Calculated properties

| compound | space group | theory | atomic volume [Å³ per atom] |
|---|---|---|---|
| tetragonal AlZrY2N | P4/mmm, No. 123 | r2SCAN meta-GGA | 20.2 |
| monoclinic AlBeH5 | P2_1, No. 4 | r2SCAN meta-GGA | 8.8 |